Calculated properties

Calculations on Ca2BiF (P4/nmm) with DFT (r2SCAN) yield an effective mass of electrons in the (001) plane of 0.62 m_0.